DFT results

MeNH2 adsorbed on bare Rh(111) (coverage 1.01 per nm², intact) was studied in vdW-DF2, where its shortest bond from adsorbate N to surface Rh equals 2.23 Å.